Calculated properties

OH⁺ + SnF₃ + 2e⁻ fragmentation channel of gas-phase SnF₃(OH) under electron impact by ωB97M-V//ωB97X-D3(BJ) (remark: not checked against measurements) => thermochemical onset at 0 K 16.58 eV
gas-phase electron-impact dissociative ionization Si(O)H₂ + e⁻ → O⁺ + SiH₂ + 2e⁻ by r2SCAN-D4//ωB97X-D3(BJ) (remark: not checked against measurements) => thermochemical onset at 0 K 20.13 eV
gas-phase electron-impact dissociative ionization SiOI + e⁻ → O⁺ + SiI + 2e⁻ by r2SCAN-D4//ωB97X-D3(BJ) (remark: not checked against measurements) => thermochemical onset at 0 K 19.52 eV
reaction SiHFBr(g) + e⁻ → SiFBr(g) + H⁻(g) by CCSD(T)//ωB97X-D3(BJ) (remark: not checked against measurements) => thermochemical onset at 0 K 1.16 eV
the gas-phase dissociative electron attachment e⁻ + PtOCl → PtCl⁻ + O by CCSD(T)//ωB97X-D3(BJ) (remark: not checked against measurements; some of this molecule's thresholds have a large triples correction; a ground state's spin is unsure) => thermochemical onset at 0 K 1.66 eV
gas-phase dissociative ionization e⁻ + MoO2Cl2(NMe3) → MoO2Cl(NMe3) + Cl⁺ + 2 e⁻ by PBE0-D3(BJ)//ωB97X-D3(BJ) (remark: not checked against measurements) => thermochemical onset at 0 K 16.26 eV
gas-phase ion-pair formation e⁻ + Mg(NEt2)(OH) → Mg(NEt2)⁺ (rearranged) + OH⁻ + e⁻ by PBE0-D3(BJ)//ωB97X-D3(BJ) (remark: not checked against measurements) => thermochemical onset at 0 K 9.53 eV
production of NCO⁻ plus SiH₃ by dissociative attachment of a free electron to vapor-phase SiH₃(NCO) by r2SCAN-D4//ωB97X-D3(BJ) (remark: not checked against measurements) => thermochemical onset at 0 K 1.39 eV
the gas-phase dissociative ionization e⁻ + tBuCOOH → (CH3)2CC(O)OH⁺ (rearranged) + CH3 + 2 e⁻, parent molecule: pivalic acid by B2GP-PLYP-D3(BJ)//ωB97X-D3(BJ) (remark: this method's mean absolute error is over its lab check's limit) => thermochemical onset at 0 K 10.33 eV
reaction MoF₄Cl(g) + e⁻ → MoF₄(g) + Cl⁻(g) by PBE0-D3(BJ)//ωB97X-D3(BJ) (remark: not checked against measurements) => thermochemical onset at 0 K -0.87 eV
the gas-phase dissociative ionization e⁻ + B(NH2) → B + NH2⁺ + 2 e⁻ by B2GP-PLYP-D3(BJ)//ωB97X-D3(BJ) (remark: not checked against measurements) => thermochemical onset at 0 K 16.59 eV
polar dissociation of an isolated SnH₃Br molecule to SnH₂Br⁺ and H⁻ by electron impact by PBE0-D3(BJ)//ωB97X-D3(BJ) (remark: not checked against measurements) => thermochemical onset at 0 K 10.15 eV
the gas-phase ion-pair formation e⁻ + Ir(PF3)3 → Ir(PF3)2⁺ + PF3⁻ + e⁻ by ωB97M-V//ωB97X-D3(BJ) (remark: not checked against measurements) => thermochemical onset at 0 K 9.75 eV
gas-phase dissociative ionization e⁻ + WEtCl5 → WEtCl4⁺ + Cl + 2 e⁻ by B2GP-PLYP-D3(BJ)//ωB97X-D3(BJ) (remark: not checked against measurements) => thermochemical onset at 0 K 9.98 eV
gas-phase ion-pair formation e⁻ + SiF(NHMe) → SiF⁻ + NHMe⁺ (rearranged) + e⁻ by PBE0-D3(BJ)//ωB97X-D3(BJ) (remark: not checked against measurements) => thermochemical onset at 0 K 9.40 eV
the gas-phase dissociative ionization e⁻ + AlCl2(NSi2H6) → AlCl(NSi2H6) + Cl⁺ + 2 e⁻ by CCSD(T)//ωB97X-D3(BJ) (remark: not checked against measurements) => thermochemical onset at 0 K 17.94 eV
gas-phase ion-pair formation e⁻ + Mo(NtBu)2(NMe2) → Mo(NtBu)(NMe2)⁻ + NtBu⁺ (rearranged) + e⁻ by ωB97M-V//ωB97X-D3(BJ) (remark: not checked against measurements) => thermochemical onset at 0 K 9.84 eV
gas-phase dipolar dissociation e⁻ + Si(CF₃) → Si⁺ + CF₃⁻ + e⁻ by r2SCAN-D4//ωB97X-D3(BJ) (remark: not checked against measurements) => thermochemical onset at 0 K 9.45 eV
gas-phase dissociative electron attachment e⁻ + ZnEt(OMe) → ZnEt + OCH3⁻ by CCSD(T)//ωB97X-D3(BJ) (remark: not checked against measurements) => thermochemical onset at 0 K 2.29 eV
reaction RhO(OH)₂(g) + e⁻ → Rh(OH)₂⁺(g) + O(g) + 2e⁻ by CCSD(T)//ωB97X-D3(BJ) (remark: not checked against measurements; some of this molecule's thresholds have a large triples correction; a ground state's spin is unsure) => thermochemical onset at 0 K 13.07 eV
gas-phase DEA channel SnCl₄(PH₃) + e⁻ → SnCl₃(PH₃)⁻ (as loosely bound fragments) + Cl by r2SCAN-D4//ωB97X-D3(BJ) (remark: not checked against measurements) => thermochemical onset at 0 K -0.55 eV
SbH₂⁻ + F dissociation channel of electron attachment to an isolated SbH₂F molecule by B2GP-PLYP-D3(BJ)//ωB97X-D3(BJ) (remark: not checked against measurements) => thermochemical onset at 0 K 3.05 eV
the gas-phase dissociative electron attachment e⁻ + BH2Me → BH2⁻ + CH3 by B2GP-PLYP-D3(BJ)//ωB97X-D3(BJ) (remark: not checked against measurements; a ground state's spin is unsure) => thermochemical onset at 0 K 4.25 eV
reaction Ni(O₂CH)₂(g) + e⁻ → Ni(O₂CH)⁺(g) + O₂CH⁻(g) + e⁻ by ωB97M-V//ωB97X-D3(BJ) (remark: not checked against measurements; a ground state's spin is unsure) => thermochemical onset at 0 K 9.01 eV
gas-phase electron-impact dissociative ionization SnF₄(CO) + e⁻ → F⁺ + SnF₃(CO) + 2e⁻ by ωB97M-V//ωB97X-D3(BJ) (remark: not checked against measurements) => thermochemical onset at 0 K 22.07 eV
dissociative electron ionisation of an isolated GaF(NH₂) molecule into GaF⁺, neutral NH₂ and 2 outgoing electrons by B2GP-PLYP-D3(BJ)//ωB97X-D3(BJ) (remark: not checked against measurements) => thermochemical onset at 0 K 11.73 eV
reaction CF₃I(g) + e⁻ → CF₃⁺(g) + I(g) + 2e⁻ by CCSD(T)//ωB97X-D3(BJ) => thermochemical onset at 0 K 11.28 eV
gas-phase dissociative electron attachment e⁻ + Ru(allyl)I(CO) → Ru(allyl)(CO) + I⁻ by B2GP-PLYP-D3(BJ)//ωB97X-D3(BJ) (remark: not checked against measurements) => thermochemical onset at 0 K 0.22 eV
RhFCl⁻ + Cl dissociation channel of electron attachment to an isolated RhFCl₂ molecule by CCSD(T)//ωB97X-D3(BJ) (remark: not checked against measurements) => thermochemical onset at 0 K -0.98 eV
gas-phase dissociative electron attachment e⁻ + Ta(NtBu)(NH2)2 → Ta(NH2)2 + NtBu⁻ by ωB97M-V//ωB97X-D3(BJ) (remark: not checked against measurements) => thermochemical onset at 0 K 5.60 eV
gas-phase dissociative ionization e⁻ + AlMe2(CH2Ph) → AlMe(CH2Ph) + CH3⁺ + 2 e⁻ by B2GP-PLYP-D3(BJ)//ωB97X-D3(BJ) (remark: not checked against measurements) => thermochemical onset at 0 K 13.23 eV
reaction GaHBr₂(g) + e⁻ → GaBr₂(g) + H⁻(g) by r2SCAN-D4//ωB97X-D3(BJ) (remark: not checked against measurements) => thermochemical onset at 0 K 2.38 eV